Calculated properties

## Zr$_{3}$TiS$_{8}$ [P$\bar{4}$3m, No. 215]
r2SCAN-L results
calculated E$_{gap}$: 0.78 eV

## C14H14Cl2HgN2O [P-1], at 3 GPa
HSE06+D3 results
calculated E$_{gap}$: 2.92 eV